First-principles data

β-lead monoxide by GLLB-SC => computed bandgap energy 4.00 eV; vs experimental value: band gap = 2.8 eV (massicot)
triclinic Sc2Al3SiGe (space group P-1), (001) plane strained biaxially by +1.5% by HSE06 => computed bandgap energy 0.00 eV
trigonal Ga2NSb (space group P3m1), under 5 GPa by HSEsol => computed bandgap energy 0.00 eV
hexagonal Sc6RuSe2 (space group P-62m), under 12 GPa by LDA => computed bandgap energy 0.00 eV
HgIn4As4S (space group R3m) by HSE06 => computed bandgap energy 0.33 eV
orthorhombic AgZnGa2 (space group Cmcm) by HISS => computed bandgap energy 0.00 eV
monoclinic C6H14O5 (space group C2), under 3 GPa by HSE06+D3 => computed bandgap energy 7.69 eV
rhombohedral yttrium oxyiodide (space group R-3m), (0001) plane strained biaxially by +1.2% by HSE06+D3(BJ) => computed bandgap energy 3.34 eV
ZrPtS4 (space group P2/m), -1% biaxial strain in the (100) plane by PBE0@PBE => computed bandgap energy 1.97 eV
triclinic BaSrY2O5 (space group P-1), (001) plane strained biaxially by +1.5% by HSEsol => computed bandgap energy 4.53 eV
tetragonal Hf2CrNi (space group P4/mmm) by vdW-DF-C09 => computed bandgap energy 0.00 eV
orthorhombic CdSn2Se2Te (space group Fmmm) by HSE06 => computed bandgap energy 0.00 eV
Sc4Pt3Zn (space group P4/mmm), +1.6% biaxial strain in the (001) plane by PBEsol => computed bandgap energy 0.00 eV
tetragonal oxygen (space group I4/mmm), under 4 GPa by HSE06+D3(BJ) => computed bandgap energy 0.00 eV
Ti2Rh4Ni2B (space group I4/mmm), -1% uniaxial strain along [110] by HSE06 => computed bandgap energy 0.00 eV
KCN (space group R3m) by SCAN => computed bandgap energy 5.58 eV
rhombohedral AuAgCu2In (space group R3m) by HSE06 => computed bandgap energy 0.00 eV
orthorhombic TiRu6Si5 (space group Cmmm), under uniaxial strain of +1% in the [010] direction, other dimensions fixed by HSE06 => computed bandgap energy 0.00 eV
cubic NaLuRhSb (space group P-43m) by SCAN => computed bandgap energy 0.00 eV
Ca2BiNbO6 (space group C2/m) by r2SCAN => computed bandgap energy 2.21 eV
monoclinic Ba2SiSe2S2 (space group P2_1/m) by r2SCAN => computed bandgap energy 3.00 eV
orthorhombic GeSb2S2Te2 (space group Imm2) by PBEsol => computed bandgap energy 0.00 eV
Sc4Co2NiZn (space group R-3m), +4.5% uniaxial strain along [1-100] by LDA => computed bandgap energy 0.00 eV
γ′-tetracobalt nitride, under 16 GPa by PBEsol+SOC => computed bandgap energy 0.00 eV
Ag3Sn4 (space group P-3m1) by LDA (VWN) => computed bandgap energy 0.00 eV
rhombohedral BaSrTl2I6 (space group R3), +1.5% [0001] uniaxial strain by PBE0 => computed bandgap energy 4.90 eV
monoclinic Zr3TaC2 (space group C2/m) by HSE06 => computed bandgap energy 0.00 eV
tetragonal germanium diselenide (space group I-42d), (110) plane strained biaxially by -0.5% by rSCAN => computed bandgap energy 2.04 eV; vs experimental value: unstrained GeSe2 (amorphous): optical gap = 2.25 eV
cubic DyAgCu4 (space group F-43m), +2% (111) biaxial strain, out-of-plane dimension fixed by PBEsol => computed bandgap energy 0.00 eV
TiAu6Pb (space group C2/m) by r2SCAN => computed bandgap energy 0.00 eV
Rh5Cu2 (space group Immm), +2.4% uniaxial strain along [001] by HSE06 => computed bandgap energy 0.00 eV
monoclinic Na2Co2TeO6 by HSE06 (remark: doubtful: the cells may differ in a second way, such as a distortion that only some of them made, so their differences needn't come from the stated change) => computed bandgap energy 1.15 eV